Computed values

formula	space group	system	functional	remark	result
NdCoC2	Cc	(010) slab	DFT-r2SCAN	on (010), with the saddle 0.41 eV below the gas	barrier to splitting gaseous NH3 in r2SCAN 0.00 eV
ZrTiB2	Amm2	(001) slab	DFT-r2SCAN	on the Ti side of (001), with the saddle 0.32 eV below the gas	barrier to splitting gaseous NH3 in r2SCAN 0.00 eV
BaSrAs3	Pnna	(101) slab	DFT-r2SCAN	on (101), N next to Ba and Sr, H to As and Sr	barrier to splitting gaseous NH3 in r2SCAN 0.33 eV; barrier to splitting adsorbed NH3 in r2SCAN 1.09 eV; transition-state energy for splitting NH3 in r2SCAN 0.334 eV; energy of NH3's fragments side by side in r2SCAN -0.48 eV
half-Heusler NbCoSb	F-43m	(110) slab	DFT-r2SCAN	on (110), with the saddle 0.54 eV below the gas	barrier to splitting gaseous NH3 in r2SCAN 0.00 eV
NbSn	P213	(110) slab	DFT-r2SCAN	on (110), with the saddle 0.45 eV below the gas	barrier to splitting gaseous NH3 in r2SCAN 0.00 eV
Sc4In2O	I4/mmm	(001) slab	DFT-r2SCAN	on (001), with the saddle 0.06 eV below the gas	barrier to splitting gaseous NH3 in r2SCAN 0.00 eV
Ti4ZnN2	P63/mmc	(0001) slab	DFT-r2SCAN	on the Ti side of (0001), with the saddle 0.57 eV below the gas	barrier to splitting gaseous NH3 in r2SCAN 0.00 eV
GdC2	I4/mmm	(001) surface	DFT-r2SCAN	on (001), N next to Gd, H to C	barrier to splitting gaseous NH3 in r2SCAN 0.45 eV; barrier to splitting adsorbed NH3 in r2SCAN 1.20 eV; transition-state energy for splitting NH3 in r2SCAN 0.45 eV; energy of NH3's fragments side by side in r2SCAN 0.38 eV